Calculated properties

1. In7GaSe6S2 [P1, triclinic], neutral Ga-on-In antisite (Ga_In) (site 6 of 7), pure-element reservoirs, 32-atom supercell: SCAN+rVV10 (remark: doubtful: it includes the strain energy of another functional's geometry) formation energy 0.18 eV
2. Ge7Si5C2 [R3m, rhombohedral], neutral vacancy on the Ge sublattice (V_Ge) (site 7 of 7), pure-element reservoirs, 42-atom supercell: PBEsol formation energy 2.00 eV
3. GaAl5As3Sb3 [Pm], neutral Sb vacancy (site 3 of 3), 24-atom cell, from the pure elements: r2SCAN formation energy 3.72 eV
4. YB [R-3m], neutral Y interstitial, 28-atom cell, B-rich: PBEsol formation energy 5.14 eV
5. MgScZr2 [Pmm2, orthorhombic], neutral vacancy on the Zr sublattice (V_Zr) (next to 2 Mg, 4 Sc and 6 Zr), pure-element reservoirs, 32-atom supercell: LDA (remark: doubtful: it includes the strain energy of another functional's geometry) formation energy 2.57 eV
6. Mg4RhCu3 [P4/mmm, tetragonal], neutral Mg-on-Cu antisite (Mg_Cu) (site 3 of 3), pure-element reservoirs, 32-atom supercell: r2SCAN+SOC (remark: doubtful: it includes the strain energy of another functional's geometry) formation energy 0.59 eV
7. Ca5TaN4F2 [Amm2, orthorhombic], neutral N self-interstitial (N_i), pure-element reservoirs, 36-atom supercell: MS1 (remark: doubtful: it includes the strain energy of another functional's geometry) formation energy -2.76 eV
8. ZrCuSiP [P4/nmm, tetragonal], neutral vacancy on the Si sublattice (V_Si), pure-element reservoirs, 32-atom supercell: PET-OMAD-S (machine-learned potential) formation energy 2.18 eV
9. RhCu2Zn5 [C2/m, monoclinic], neutral Zn-on-Rh antisite (Zn_Rh), pure-element reservoirs, 32-atom supercell: LDA (remark: doubtful: it includes the strain energy of another functional's geometry) formation energy 1.64 eV
10. BeHg3S4 [Cm, monoclinic], neutral vacancy on the S sublattice (V_S) (site 4 of 4), pure-element reservoirs, 32-atom supercell: r2SCAN formation energy 0.80 eV
11. tetragonal CsAgCl2, neutral vacancy on the Cs sublattice (V_Cs), pure-element reservoirs, 32-atom supercell: WC formation energy 4.65 eV
12. Ti2Ru [Cmcm, orthorhombic], neutral vacancy on the Ru sublattice (V_Ru), 36-atom cell, Ti-rich growth conditions: r2SCAN formation energy 1.61 eV
13. In5NP4 [Cm, monoclinic], neutral vacancy on the P sublattice (V_P) (site 3 of 4), pure-element reservoirs, 30-atom supercell: LDA (remark: doubtful: it includes the strain energy of another functional's geometry) formation energy 2.34 eV
14. CrRh8 [I4/mmm, tetragonal], neutral Cr-on-Rh antisite (Cr_Rh) (next to 2 Cr and 10 Rh), 27-atom cell, Rh-rich growth conditions: PBEsol (remark: doubtful: the cells may differ in a second way, such as a distortion that only some of them made, so their differences needn't come from the stated change) formation energy 0.44 eV
15. Pb7SSe5Te [Cm, monoclinic], neutral vacancy on the Se sublattice (V_Se) (site 2 of 5), pure-element reservoirs, 42-atom supercell: BEEF-vdW (remark: doubtful: it includes the strain energy of another functional's geometry) formation energy 2.22 eV
16. BeHg6Te7 [R3, rhombohedral], neutral vacancy on the Te sublattice (V_Te) (site 3 of 3), pure-element reservoirs, 28-atom supercell: PBEsol formation energy 1.47 eV
17. Ba2CaAu3Sn4 [P-4m2], neutral O interstitial, 30-atom cell, from the pure elements: r2SCAN formation energy -3.23 eV
18. CaMg14Hf [P-6m2, hexagonal], neutral vacancy on the Mg sublattice (V_Mg) (next to 2 Hf and 10 Mg), pure-element reservoirs, 32-atom supercell: BLYP (remark: doubtful: it includes the strain energy of another functional's geometry) formation energy 1.07 eV
19. FeCoSn4 [I422, tetragonal], neutral vacancy on the Co sublattice (V_Co), pure-element reservoirs, 24-atom supercell: PBEsol formation energy 0.50 eV
20. In5Al3Sb8 [Pm, monoclinic], neutral vacancy on the In sublattice (V_In) (site 4 of 5), pure-element reservoirs, 32-atom supercell: optB88-vdW (remark: doubtful: it includes the strain energy of another functional's geometry) formation energy 1.76 eV
21. Pb4SSeTe2 [R-3m, rhombohedral], neutral Te-on-Pb antisite (Te_Pb) (next to 3 Se and 3 Te), pure-element reservoirs, 32-atom supercell: r2SCAN formation energy 2.27 eV
22. Hf2PdH2 [I4/mmm, tetragonal], neutral vacancy on the Pd sublattice (V_Pd), pure-element reservoirs, 25-atom supercell: PET-MAD-S 1.6 (machine-learned potential) formation energy 2.62 eV
23. Y2ScZr3N6 [C2/m, monoclinic], neutral Zr-on-Y antisite (Zr_Y), pure-element reservoirs, 36-atom supercell: PET-OMAD-S (machine-learned potential) formation energy -0.09 eV
24. RuCo2Al3 [P4/mmm, tetragonal], neutral vacancy on the Ru sublattice (V_Ru), pure-element reservoirs, 24-atom supercell: vdW-DF-cx (remark: doubtful: it includes the strain energy of another functional's geometry) formation energy 1.31 eV
25. Hg10SSeTe8 [P1, triclinic], neutral vacancy on the Te sublattice (V_Te) (site 3 of 8), pure-element reservoirs, 40-atom supercell: HSE06 (remark: doubtful: it includes the strain energy of another functional's geometry) formation energy 1.49 eV
26. Zr4ZnO2 [P2_1/m, monoclinic], neutral vacancy on the Zr sublattice (V_Zr) (16-fold site), pure-element reservoirs, 28-atom supercell: HSE06 (remark: doubtful: it includes the strain energy of another functional's geometry) formation energy 2.21 eV
27. rhombohedral UCaO4, neutral vacancy on the Ca sublattice (V_Ca), pure-element reservoirs, 24-atom supercell: SevenNet-l3i5 (machine-learned potential) formation energy 9.18 eV
28. LaRuIn [P31m, trigonal], neutral La-on-Ru antisite (La_Ru) (next to 3 In and 6 La), pure-element reservoirs, 27-atom supercell: PET-OMat-S (machine-learned potential) formation energy 1.17 eV
29. BaPt4In [F-43m, cubic], neutral vacancy on the Ba sublattice (V_Ba), pure-element reservoirs, 24-atom supercell: HSE06 (remark: doubtful: it includes the strain energy of another functional's geometry) formation energy 2.33 eV
30. Pt6PdAl [P4/mmm, tetragonal], neutral vacancy on the Al sublattice (V_Al), pure-element reservoirs, 32-atom supercell: MACE-MPA-0 (machine-learned potential) formation energy 3.52 eV
31. NaLiH2S2 [C2], neutral S vacancy, 24-atom cell, from the pure elements: HSE06 formation energy 2.45 eV
32. MgZn7SSe7 [Cm, monoclinic], neutral Cu interstitial defect (Cu_i), pure-element reservoirs, 32-atom supercell: PBEsol formation energy 2.52 eV